Calculated properties

Task: estimate the vdW-DF2 result for Ge substituting for Ga in Ga2SiS [I-42d] (1 in 20).
Answer: net magnetic moment of the simulation cell (spin only) 0.923 μ_B and largest on-site spin moment 0.172 μ_B

Q: What does r2SCAN+rVV10 give for a neutral vacant B site (Va$_{B}$) in tetragonal LiYB$_{4}$H$_{16}$ [P$\bar{4}$2m] (44-atom supercell)?
A: The net magnetic moment of the simulation cell (spin only) is 1 μ_B and the largest on-site spin moment is 0.362 μ_B.

Task: estimate the r²SCAN result for a neutral Ti vacancy in KLaTi2O6 [P4/mmm] (40-atom cell).
Answer: net magnetic moment of the simulation cell (spin only) 3.999 μ_B and largest on-site spin moment 0.787 μ_B

Q: What does HLE17 give for a neutral vacant As site (Va$_{As}$) (site 1 of 2) in tetragonal YScAs$_{2}$O$_{8}$ [I$\bar{4}$m2] (36-atom supercell)?
A: The net magnetic moment of the simulation cell (spin only) is 4.995 μ_B and the largest on-site spin moment is 1.000 μ_B.